Computed values

* Ni3W2Si Laves phase(20-21) surface: r2SCAN meta-GGA surface energy 3.03 J/m2
* Tl3Rh2Gd3(10-10) surface (P-62m, hexagonal): r2SCAN meta-GGA surface energy 0.95 J/m2
* ZrTiAs2 (P4/mmm), (001) surface, slab: large: r2SCAN meta-GGA adsorption energy of F by r2SCAN -1.739 eV
* Ga3AsTeSe2(20-1) surface (Cm, monoclinic): r2SCAN+rVV10 surface energy 0.59 J/m2